## ErCoGa (Pnma)
r2SCAN results
K0: 85 GPa

## YPt6Al (P4/mmm)
r2SCAN results
K0: 211 GPa

## Ti₂NbZn₃ (P4/mmm)
r2SCAN results
K0: 129 GPa

## Zr₃C₂ (R3̄m)
r2SCAN results
K0: 143 GPa

## VMnRu₂ (Fm3̄m)
r2SCAN results
K0: 239 GPa

## Y₂TaCo₂ (Immm)
r2SCAN results
K0: 97 GPa

## SrLaPt₄ (F4̄3m)
r2SCAN results
K0: 144 GPa

## Hf₃Ni₄Ge₂Si₂ (Immm)
r2SCAN results
K0: 180 GPa

## La₃Pd₂Si₂N₃ (I4/mmm)
r2SCAN results
K0: 139 GPa

## ScNi₅B₂ (Immm)
r2SCAN results
K0: 213 GPa

## Sr₃Mg₄Si₄ (Immm)
r2SCAN results
K0: 51 GPa

## YPd₉Au₂ (P4/mmm)
r2SCAN results
K0: 161 GPa

## CoAuO₂ (R3̄m)
r2SCAN+U results
K0: 213 GPa

## BaCuScS₃ (Cmcm)
r2SCAN results
K0: 65 GPa

## La6ScGe2S14 (P3)
r2SCAN results
K0: 63 GPa

## Mg3Al2Se6 (R3)
r2SCAN+rVV10 results
K0: 38 GPa

## ordered YPd₂Ge₀.₅Si₁.₅ (P4̄m2)
r2SCAN results
K0: 137 GPa

## Cs3Hg2CdF9 (P-3m1)
r2SCAN results
K0: 62 GPa

## Nb₃Pd₂Cu (P4/mmm)
r2SCAN results
K0: 195 GPa

## FeGaGe (Fddd)
r2SCAN results
K0: 106 GPa

## ordered Zr₁.₅Ti₀.₅Bi (Immm)
r2SCAN results
K0: 103 GPa

## Y2Ga2Se (R-3m)
r2SCAN results
K0: 77 GPa

## V₂Fe₃Ni₃ (Pmmm)
r2SCAN results
K0: 177 GPa

## In₂Sn₂Te₅ (C2/m)
r2SCAN+rVV10 results
K0: 24 GPa

## BaIr2Si2 (P21/c)
r2SCAN results
K0: 129 GPa

## LiSr₂TcH₆ (P3̄m1)
r2SCAN results
K0: 38 GPa

## B₈O (Cm)
r2SCAN results
K0: 216 GPa

## YPdSn (Pnma)
r2SCAN results
K0: 100 GPa

## TiRuPtAl (I4̄m2)
r2SCAN results
K0: 223 GPa

## Li3FeO4 (P2/c)
r2SCAN+U results
K0: 103 GPa

## La5BiS4 (I4/mmm)
r2SCAN+rVV10 results
K0: 75 GPa

## Sc₄CoRh₂Zn (R3̄m)
r2SCAN results
K0: 116 GPa